Simulation summary

ωB97X-D3(BJ) run on gaseous BrF4, name: bromine tetrafluoride finished: r(Br-F) (center to ligand) = 1.792 Å, minimum bond angle θ(F–Br–F) = 89 °, largest F–Br–F bond angle = 162 °
ωB97X-D3(BJ) run on gaseous BrF2⁻, singlet, anion of: bromine difluoride finished: r(Br-F) (center to ligand) = 1.960 Å, F–Br–F angle = 180 °